Simulation summary

## Ga3AlSb4 (P-43m), (110) surface, ending in GaAlSb2 over Ga2Sb2, from the bulk band edges
HSE06 results
ionization energy: 4.9 eV

## double perovskite LiSm<sub>2</sub>OsO<sub>6</sub>(010), terminated by O over O, from the bulk band edges
r2SCAN results
remark: 4f levels left out
ionization energy: 5.4 eV

## Fe1 Ge2 La6 S14(10-10) (P3), terminated by S over S, La, GeS, LaS, S, La, S, S and Fe, from the bulk band edges
HSE06 results
ionization energy: 6.0 eV

## Ag2 Al2 S3 Se1(110) (C2), terminated by Ag over S and Ag, from the bulk band edges
HSE06 results
ionization energy: 6.4 eV

## Cu3 La8 O16(010) (P1), terminated by O over LaO, from the bulk band edges
HSE06 results
ionization energy: 4.4 eV

## ordered Mg<sub>0.8</sub>Cd<sub>0.2</sub>Te(10-10) (P3m1), terminated by Mg<sub>3</sub>Cd<sub>2</sub>Te<sub>5</sub> over Mg<sub>5</sub>Te<sub>5</sub>, from the bulk band edges
HSE06 results
ionization energy: 6.1 eV

## As1 O4 Tl3(11-20) (P6<sub>3</sub>), terminated by Tl over TlO, from the bulk band edges
HSE06 results
ionization energy: 5.8 eV

## F7 H8 N2 Pa1(100) (P2<sub>1</sub>/c), terminated by H over half a layer of H<sub>2</sub>F<sub>2</sub> and N, from the bulk band edges
r2SCAN+rVV10 results
ionization energy: 8.4 eV

## Ba1 Cr1 O7 P2(010) (P-1), terminated by 2 O over Cr, from the bulk band edges
r2SCAN+U results
ionization energy: 4.8 eV

## ZnO (F-43m), (110) surface, ending in ZnO over ZnO, from the bulk band edges
r2SCAN results
ionization energy: 6.1 eV
lab value: ZnO (P63mc): ionisation energy = 7.82 eV (photoemission threshold)

## trirutile CrTa<sub>2</sub>O<sub>6</sub>(001) (P4<sub>2</sub>/mnm), terminated by half a layer of CrO<sub>2</sub> over TaO<sub>2</sub>, from the bulk band edges
HSE06 results
ionization energy: 4.9 eV

## B4 S7 Sr1(110) (Pmn2<sub>1</sub>), terminated by S over Sr, from the bulk band edges
r2SCAN results
ionization energy: 5.7 eV